First-principles data

Cs2SnBrCl5 (I4mm, #107) / LDA / formation energy -1.73 eV/atom
PtSeTe (P3m1, #156), atomically thin sheet, 1 layer / PET-MAD-S 1.6 (machine-learned potential) (remark: doubtful: it includes the strain energy of another functional's geometry) / formation energy -0.39 eV/atom
NbAs (I4_1md, #109) / PET-OMat-S (machine-learned potential) / formation energy -0.66 eV/atom
Hf3ZrAl12 (Amm2) / SCAN (remark: doubtful: it includes the strain energy of another functional's geometry) / formation energy -0.44 eV/atom
PbB2C2 (I4/mcm) / SevenNet-0 (machine-learned potential) / formation energy 0.28 eV/atom
Ta3Br8, atomically thin sheet / PET-OMAD-S (machine-learned potential) / formation energy -1.01 eV/atom
NbWB2 (Amm2, #38) / MACE-MPA-0 (machine-learned potential) / formation energy -0.61 eV/atom
BaTe3 (P-42_1m, #113) / PBEsol / formation energy -0.92 eV/atom
FeCoPtNi (Pmmm, #47) / BLYP (remark: doubtful: it includes the strain energy of another functional's geometry) / formation energy -0.08 eV/atom
Ta3MoSe5S3, atomically thin sheet / PBEsol / formation energy -0.89 eV/atom
PtPdNi2Si3Ge (Pm, #6) / PBEsol / formation energy -0.59 eV/atom
PtNiGe2 (Pmc21) / PBE (remark: doubtful: it includes the strain energy of another functional's geometry) / formation energy -0.38 eV/atom
SnO2 (P3_121, #152) / PBE / formation energy -1.31 eV/atom [experiment: SnO2 (rutile, P42/mnm): formation enthalpy -138.8 kcal/mol]
antifluorite Mg2Sn (Fm-3m, #225) / PET-OMat-S (machine-learned potential) / formation energy -0.18 eV/atom [experiment: formation enthalpy -80.6 kJ/mol]
ZrTa5C6 (P-3m1, #164) / LAK / formation energy -0.73 eV/atom
Ba2SnTiO6 (P4mm, #99) / PBE / formation energy -2.64 eV/atom